Calculated properties

Q: What does HSE06 + SOC give for holes in BaCuSi2P3 (P2_1/m)?
A: The Seebeck coefficient at 600 K and a carrier concentration of 1e+18 cm⁻³ is 564 μV/K, the Seebeck coefficient at 600 K and a carrier concentration of 1e+19 cm⁻³ is 368 μV/K, the Seebeck coefficient at 600 K and a carrier concentration of 1e+20 cm⁻³ is 187 μV/K and the Seebeck coefficient at 600 K and a carrier concentration of 1e+21 cm⁻³ is 51 μV/K.

Q: What does r²SCAN give for Zr2Ni2InBi (I-42d)?
A: The C11 is 235 GPa, the C12 is 66.2 GPa, the C13 is 65.5 GPa, the C33 is 228 GPa, the C44 is 63.0 GPa and the C66 is 63.4 GPa.